Simulation summary

niobium interfacial diffusion at the coincidence-lattice interface of Ru(0001) against Ti-terminated TiN(111), matched at 16:13 surface cells, rotated by 13.9°, TiN strained by 0.3% and 0.3%
functional: PBEsol
remark: the same calculation in r2SCAN missed its lab check; an idealized interface
migration energy of the substitutional niobium–ruthenium vacancy complex along [2-1-10]: 2.79 eV
migration energy of the substitutional niobium–ruthenium vacancy complex along [01-10]: 2.79 eV

amorphous In-Ga oxide (In:Ga = 1:5), O atom (neighbours Ga at 1.83 Å (which has 4 O), Ga at 1.85 Å (3 O), Ga at 2.02 Å (5 O); 3.01 Å from the defect) at an O vacancy (charge +1; the missing O was bonded to 3 Ga; nearest metals Ga at 1.9 Å, Ga at 2.0 Å, Ga at 2.4 Å, Ga at 2.9 Å and In at 3.7 Å)
functional: r2SCAN
remark: not checked against measurements; a learned potential made the glass; this form is never the stable one in HSE06
A<sub>iso</sub>(¹⁷O): -30.8 MHz
smallest-magnitude ¹⁷O A-tensor principal component: -21.7 MHz
principal ¹⁷O hyperfine coupling constant of intermediate magnitude: -22.0 MHz
¹⁷O hyperfine tensor eigenvalue of greatest magnitude: -48.8 MHz

the reaction Hf(CpH)Cl2* → HfCl2* + CpH* on Hf/N-terminated HfN(100)
functional: RPBE//rev-vdW-DF2
remark: only an estimate, as no saddle converged
activation energy from the adsorbed reactant: 1.28 eV

Ti-on-Ga substitutional defect near the amorphous Al<sub>2</sub>O<sub>3</sub>/amorphous InGaZnO<sub>4</sub> heterointerface, 0.5 Å into the amorphous InGaZnO4 from interface 2, at a site bonded to 5 O, Fermi level at the VBM of amorphous InGaZnO4, against hcp Ti and α-Ga
functional: r2SCAN
remark: one site in one model; not checked against measurements
defect formation energy E<sub>f</sub> for q = +1: -5.63 eV